First-principles data

Formula  Space group  Method  Result
NiRuCuGe  F-43m  DFT-r2SCAN  ⟨V_Bader⟩(Ni) 11.0 Å^3; ⟨V_Bader⟩(Ru) 15.2 Å^3; ⟨V_Bader⟩(Cu) 10.3 Å^3; ⟨V_Bader⟩(Ge) 12.5 Å^3
NaBiSe2  R-3m  r²SCAN shifted to the HSE06 gap+SOC  long-wavelength refractive index 3.38; electronic contribution to the dielectric constant 11.4; 589 nm refractive index 3.94; zero-frequency electronic birefringence Δn(0) 0.369; optical birefringence at 589 nm 0.495; E_onset (direct absorption, α = 1/μm) 1.29 eV